DFT results

- clean p(2×2)-reconstructed Si(100) surface with asymmetric dimers, band of the Si-Cl stretch of Cl bonded to Si (mixed with the motion of the slab's own bonds; one mode per cell) at the reacting site after the step SiMe3Cl → SiMe3* + Cl*, in-plane cell area of 1.2 nm²: r²SCAN+rVV10 (remark: the product may have lower forms) harmonic vibrational wavenumber ν̃ 512 1/cm, harmonic frequency of the deuterated isotopologue (D replacing H) 511 1/cm
- α-quartz SiO2 (space group P3221), C on Si's site next to Sn on Si's site, charge +1, C1 symmetry, local vibrational mode: the highest of 2: PBEsol at r²SCAN's lattice (remark: its lab check passed, but had no case like this) ω$_{harm}$ 1516 1/cm